Simulation summary

Calculations on LiBr7 (P-1) with r²SCAN+rVV10 shifted to the HSE06 gap yield a long-wavelength refractive index of 2.47, an ε∞ of 6.08, a refractive index at 589 nm of 2.88, an optical anisotropy Δn in the long-wavelength limit of 1.291, a Δn at 589 nm of 1.852 and a direct absorption edge (α = 1 μm⁻¹) of 2.55 eV.
With r²SCAN shifted to the HSE06 gap, we obtain for CoMnCr4S8 (F-43m, cubic) a direct optical absorption coefficient α at λ = 589 nm of 0.00 per μm and a limiting efficiency of a 0.5-micrometre-thick solar cell based on the direct absorption spectrum of 13.3 %.